| compound | system | method | remark | energy of formation at the most favourable site as a hydroxyl group with two neighbouring trapped electrons (charge -1) [eV] |
|---|---|---|---|---|
| interstitial H in amorphous In2O3 (in cells of 150 atoms) | sample #1 (150 atoms), Fermi level at the CBM, relative to ½H2 | HISS | a learned potential made the glass; not checked against measurements; includes a lasting rearrangement of the glass | -0.45 |